| Crystal | Symmetry | Method | Volume per atom [A^3/atom] |
|---|---|---|---|
| VScN2 | I4_1/amd, no. 141 | DFT (r2SCAN) | 10.1 |
| Ba3IrO5 | C2/m | DFT (r2SCAN) | 17.8 |